Task: estimate the HSEsol result for VPd$_{7}$(100) (I4/mmm, no. 139) (7.7 Å film).
Answer: calculated bandgap energy 0.00 eV

Q: What does sX-LDA give for GeSi$_{2}$ (Pmna, no. 53)?
A: The calculated bandgap energy is 0.53 eV.